Calculated properties

Task: estimate the G0W0@ωB97X-D3(BJ)//ωB97X-D3(BJ) result for gaseous SiMe3(OtBu) (name: (tert-butoxy)trimethylsilane) (remark: not checked against measurements).
Answer: binding energy of occupied level 14 (counted from the highest, with levels of like energy grouped) 21.9 eV, binding energy of occupied level 15 (counted from the highest, with levels of like energy grouped) 22.5 eV, binding energy of occupied level 16 (counted from the highest, with levels of like energy grouped) 22.9 eV, binding energy of occupied level 17 (counted from the highest, with levels of like energy grouped) 25.0 eV and binding energy of occupied level 18 (counted from the highest, with levels of like energy grouped) 30.4 eV

Task: estimate the G0W0@ωB97X-D3(BJ)//ωB97X-D3(BJ) result for gaseous ZnEt2(OH2) (name: aquadiethylzinc) (remark: not checked against measurements).
Answer: binding energy of occupied level 14 (counted from the highest, with levels of like energy grouped) 15.7 eV, binding energy of occupied level 15 (counted from the highest, with levels of like energy grouped) 16.2 eV, binding energy of occupied level 16 (counted from the highest, with levels of like energy grouped) 19.5 eV, binding energy of occupied level 17 (counted from the highest, with levels of like energy grouped) 19.6 eV, binding energy of occupied level 18 (counted from the highest, with levels of like energy grouped) 19.6 eV and binding energy of occupied level 19 (counted from the highest, with levels of like energy grouped) 23.4 eV